Computed values

Within a learned potential, which relaxed it where DFT didn't, Zr2Sn in P63/mmc, hexagonal is found to have a volume, as a learned potential alone relaxes it of 21.57 Å³ per atom, a formation energy, as a learned potential alone relaxes it of -0.563 eV per atom and an energy above rivals, as a learned potential alone relaxes it of 35 meV per atom.
Within a learned potential, which relaxed it where DFT didn't, ScMgSbTe in P3m1, trigonal is found to have a volume, as a learned potential alone relaxes it of 25.65 Å³ per atom, a formation energy, as a learned potential alone relaxes it of -1.003 eV per atom and an energy above rivals, as a learned potential alone relaxes it of 64 meV per atom.
LiY4Ir2I2 in R-3m was studied in a learned potential, which relaxed it where DFT didn't, where its volume, as a learned potential alone relaxes it equals 27.09 Å³ per atom, its formation energy, as a learned potential alone relaxes it equals -0.932 eV per atom and its energy above rivals, as a learned potential alone relaxes it equals 108 meV per atom.
Mg2Ir3Ge in P63/mmc, hexagonal was studied in a learned potential, which relaxed it where DFT didn't, where its volume, as a learned potential alone relaxes it equals 15.79 Å³ per atom, its formation energy, as a learned potential alone relaxes it equals -0.342 eV per atom and its energy above rivals, as a learned potential alone relaxes it equals 26 meV per atom.
Within a learned potential, which relaxed it where DFT didn't, LuRhZn4 in P-6m2, hexagonal is found to have a volume, as a learned potential alone relaxes it of 16.28 Å³ per atom, a formation energy, as a learned potential alone relaxes it of -0.433 eV per atom and an energy above rivals, as a learned potential alone relaxes it of 56 meV per atom.
Within a learned potential, which relaxed it where DFT didn't, LuBe5 in P6/mmm, hexagonal is found to have a volume, as a learned potential alone relaxes it of 11.02 Å³ per atom, a formation energy, as a learned potential alone relaxes it of -0.153 eV per atom and an energy above rivals, as a learned potential alone relaxes it of 8 meV per atom.
Within a learned potential, which relaxed it where DFT didn't, SnSbPTe in R3m, rhombohedral is found to have a volume, as a learned potential alone relaxes it of 26.69 Å³ per atom, a formation energy, as a learned potential alone relaxes it of -0.066 eV per atom and an energy above rivals, as a learned potential alone relaxes it of 90 meV per atom.
CsPtSi in Pnma, orthorhombic was studied in a learned potential, which relaxed it where DFT didn't, where its volume, as a learned potential alone relaxes it equals 32.72 Å³ per atom, its formation energy, as a learned potential alone relaxes it equals -0.313 eV per atom and its energy above rivals, as a learned potential alone relaxes it equals 125 meV per atom.
Within a learned potential, which relaxed it where DFT didn't, RhTi4N3 in R-3m, rhombohedral is found to have a volume, as a learned potential alone relaxes it of 10.82 Å³ per atom, a formation energy, as a learned potential alone relaxes it of -1.498 eV per atom and an energy above rivals, as a learned potential alone relaxes it of 47 meV per atom.
HgHf2N2Se2 in P-3m1 was studied in a learned potential, which relaxed it where DFT didn't, where its volume, as a learned potential alone relaxes it equals 18.53 Å³ per atom, its formation energy, as a learned potential alone relaxes it equals -1.229 eV per atom and its energy above rivals, as a learned potential alone relaxes it equals 169 meV per atom.
PbPdTe in P213, cubic was studied in a learned potential, which relaxed it where DFT didn't, where its volume, as a learned potential alone relaxes it equals 23.98 Å³ per atom, its formation energy, as a learned potential alone relaxes it equals -0.370 eV per atom and its energy above rivals, as a learned potential alone relaxes it equals 7 meV per atom.
Within a learned potential, which relaxed it where DFT didn't, IrBeSi in P4/nmm is found to have a volume, as a learned potential alone relaxes it of 12.04 Å³ per atom, a formation energy, as a learned potential alone relaxes it of -0.420 eV per atom and an energy above rivals, as a learned potential alone relaxes it of 157 meV per atom.
Cs2GaIO6 in P-3m1 was studied in a learned potential, which relaxed it where DFT didn't, where its volume, as a learned potential alone relaxes it equals 18.24 Å³ per atom, its formation energy, as a learned potential alone relaxes it equals -1.362 eV per atom and its energy above rivals, as a learned potential alone relaxes it equals 87 meV per atom.
CaCu2P4 in I4/mmm was studied in a learned potential, which relaxed it where DFT didn't, where its volume, as a learned potential alone relaxes it equals 17.85 Å³ per atom, its formation energy, as a learned potential alone relaxes it equals -0.307 eV per atom and its energy above rivals, as a learned potential alone relaxes it equals 180 meV per atom.
AgSbO3 in Cmcm, orthorhombic was studied in a learned potential, which relaxed it where DFT didn't, where its volume, as a learned potential alone relaxes it equals 12.21 Å³ per atom, its formation energy, as a learned potential alone relaxes it equals -1.161 eV per atom and its energy above rivals, as a learned potential alone relaxes it equals 63 meV per atom.
LiTi3Rh2In3 in P-62m, hexagonal was studied in a learned potential, which relaxed it where DFT didn't, where its volume, as a learned potential alone relaxes it equals 16.49 Å³ per atom, its formation energy, as a learned potential alone relaxes it equals -0.423 eV per atom and its energy above rivals, as a learned potential alone relaxes it equals 87 meV per atom.